- interstitial N at the coincidence interface of B20 CoSi(001) with two sheets of graphene, one solute atom per 0.77 nm², matched at 4:15 surface cells, rotated by 15°, graphene strained by 0.8% and -3%: rev-vdW-DF2 (remark: not checked against measurements; an idealized interface, with no sites tried inside the graphene; the interface was relaxed in a higher electronic state) energy of the solute at its most stable segregation site minus that at an interstitial site in bulk CoSi -2.52 eV